Computed values

[PBEsol on r²SCAN geometries] additional zirconium atom in the amorphous HfO2 matrix, charge state +3, EF at midgap, averaged over the lowest-energy site of each cell (remark: not checked against measurements; a learned potential made the glass; charge or spin leaves the guest in some cells; this method may prefer other sites): solution energy relative to bulk Zr = -2.80 eV, incorporation energy relative to an isolated Zr atom = -9.59 eV